DFT results

ZrCoPdZn (F-43m) was studied in DFT (r2SCAN), where its average partial charge on zirconium by Bader partitioning equals 1.60 e, its average partial charge on cobalt by Bader partitioning equals -0.48 e, its average partial charge on palladium by Bader partitioning equals -1.16 e and its average partial charge on zinc by Bader partitioning equals 0.04 e.
Within DFT (r2SCAN), the Ti-Mo-Ru compound Ti3MoRu (Cmcm) is found to have an average partial charge on titanium by Bader partitioning of 1.06 e, an average partial charge on molybdenum by Bader partitioning of -1.20 e and an average partial charge on ruthenium by Bader partitioning of -1.99 e.
magnesium nickel oxide (Mg3Ni5O8) (R-3m) was studied in r2SCAN+U, where its average partial charge on magnesium by Bader partitioning equals 1.75 e, its average partial charge on nickel by Bader partitioning equals 1.28 e and its average partial charge on oxygen by Bader partitioning equals -1.46 e.
the Zn-In-Sn compound ZnIn6Sn (C2/m) was studied in DFT (r2SCAN), where its average partial charge on zinc by Bader partitioning equals -0.08 e, its average partial charge on indium by Bader partitioning equals 0.04 e and its average partial charge on tin by Bader partitioning equals -0.14 e.
Within r2SCAN+rVV10, Tc(CO)3(OH)·H2O (I-4) is found to have an average partial charge on technetium by Bader partitioning of 1.42 e, an average partial charge on hydrogen by Bader partitioning of 0.63 e, an average partial charge on carbon by Bader partitioning of 0.93 e and an average partial charge on oxygen by Bader partitioning of -1.22 e.
thallium barium tin selenide (Tl2BaSnSe4) (I-42m) was studied in r2SCAN+rVV10, where its average partial charge on thallium by Bader partitioning equals 0.52 e, its average partial charge on barium by Bader partitioning equals 1.46 e, its average partial charge on tin by Bader partitioning equals 1.22 e and its average partial charge on selenium by Bader partitioning equals -0.93 e.
Within DFT (r2SCAN), the Sc-Mg-In compound Sc3MgIn4 (I4/mmm) is found to have an average partial charge on scandium by Bader partitioning of 1.27 e, an average partial charge on magnesium by Bader partitioning of 1.45 e and an average partial charge on indium by Bader partitioning of -1.32 e.
Within r2SCAN+rVV10, lithium thorium tin selenide (Li2ThSnSe4) (P2/m) is found to have an average partial charge on lithium by Bader partitioning of 0.91 e, an average partial charge on thorium by Bader partitioning of 2.20 e, an average partial charge on tin by Bader partitioning of 0.96 e and an average partial charge on selenium by Bader partitioning of -1.24 e.
the Y-Ni-In compound Y5Ni2In (I4/mcm) was studied in DFT (r2SCAN), where its average partial charge on yttrium by Bader partitioning equals 1.32 e, its average partial charge on nickel by Bader partitioning equals -2.05 e and its average partial charge on indium by Bader partitioning equals -2.43 e.
Within DFT (r2SCAN), VRhPt2 (P4/mmm) is found to have an average partial charge on vanadium by Bader partitioning of 1.37 e, an average partial charge on rhodium by Bader partitioning of -0.18 e and an average partial charge on platinum by Bader partitioning of -0.60 e.
Within DFT (r2SCAN), Zr6CCl14 (Cmce) is found to have an average partial charge on zirconium by Bader partitioning of 1.99 e, an average partial charge on carbon by Bader partitioning of -2.42 e and an average partial charge on chlorine by Bader partitioning of -0.68 e.
InF3 (Pm-3m) was studied in DFT (r2SCAN), where its average partial charge on indium by Bader partitioning equals 2.27 e and its average partial charge on fluorine by Bader partitioning equals -0.76 e.
yttrium palladium germanide (Y2Pd3Ge4) (Cmce) was studied in DFT (r2SCAN), where its average partial charge on yttrium by Bader partitioning equals 1.66 e, its average partial charge on palladium by Bader partitioning equals -0.68 e and its average partial charge on germanium by Bader partitioning equals -0.32 e.
C18H10ClN3O3 (P-1) was studied in r2SCAN+rVV10, where its average partial charge on carbon by Bader partitioning equals 0.34 e, its average partial charge on hydrogen by Bader partitioning equals 0.13 e, its average partial charge on oxygen by Bader partitioning equals -1.12 e, its average partial charge on nitrogen by Bader partitioning equals -1.26 e and its average partial charge on chlorine by Bader partitioning equals -0.25 e.
Within r2SCAN+rVV10, PbAgBrCl2 (P2_1/m) is found to have an average partial charge on silver by Bader partitioning of 0.50 e, an average partial charge on lead by Bader partitioning of 1.31 e, an average partial charge on bromine by Bader partitioning of -0.54 e and an average partial charge on chlorine by Bader partitioning of -0.63 e.
Within r2SCAN+rVV10, C12H10CoN6O6 (P2_1/c) is found to have an average partial charge on cobalt by Bader partitioning of 1.43 e, an average partial charge on carbon by Bader partitioning of 0.73 e, an average partial charge on oxygen by Bader partitioning of -1.25 e, an average partial charge on nitrogen by Bader partitioning of -0.99 e and an average partial charge on hydrogen by Bader partitioning of 0.33 e.
the Ba-Rh-Ga compound Ba2Rh5Ga4 (Fmmm) was studied in DFT (r2SCAN), where its average partial charge on barium by Bader partitioning equals 1.27 e, its average partial charge on rhodium by Bader partitioning equals -0.74 e and its average partial charge on gallium by Bader partitioning equals 0.29 e.
MgPd6Au5 (Cmmm) was studied in DFT (r2SCAN), where its average partial charge on magnesium by Bader partitioning equals 1.61 e, its average partial charge on palladium by Bader partitioning equals -0.11 e and its average partial charge on gold by Bader partitioning equals -0.19 e.
Ba2Ag3InSn4 (P-4m2) was studied in DFT (r2SCAN), where its average partial charge on barium by Bader partitioning equals 1.28 e, its average partial charge on silver by Bader partitioning equals -0.49 e, its average partial charge on indium by Bader partitioning equals 0.05 e and its average partial charge on tin by Bader partitioning equals -0.28 e.
Within DFT (r2SCAN), Y3Ga2Al (Pnma) is found to have an average partial charge on yttrium by Bader partitioning of 1.49 e, an average partial charge on gallium by Bader partitioning of -2.17 e and an average partial charge on aluminum by Bader partitioning of -0.11 e.
iron nickel silicide (Fe3Ni12Si) (P4/mmm) was studied in DFT (r2SCAN), where its average partial charge on iron by Bader partitioning equals 0.53 e, its average partial charge on nickel by Bader partitioning equals -0.17 e and its average partial charge on silicon by Bader partitioning equals 0.39 e.
the Au-In-Ga-Sn compound Au4InGaSn2 (Imma) was studied in DFT (r2SCAN), where its average partial charge on gold by Bader partitioning equals -0.75 e, its average partial charge on indium by Bader partitioning equals 0.78 e, its average partial charge on gallium by Bader partitioning equals 0.63 e and its average partial charge on tin by Bader partitioning equals 0.79 e.
Ba3Rh2MoO9 (P63/mmc) was studied in DFT (r2SCAN), where its average partial charge on barium by Bader partitioning equals 1.62 e, its average partial charge on rhodium by Bader partitioning equals 1.36 e, its average partial charge on molybdenum by Bader partitioning equals 2.75 e and its average partial charge on oxygen by Bader partitioning equals -1.15 e.
Within DFT (r2SCAN), silver rhodium molybdenum oxide (AgRhMo2O8) (P-3m1) is found to have an average partial charge on silver by Bader partitioning of 0.77 e, an average partial charge on rhodium by Bader partitioning of 1.64 e, an average partial charge on molybdenum by Bader partitioning of 2.72 e and an average partial charge on oxygen by Bader partitioning of -0.98 e.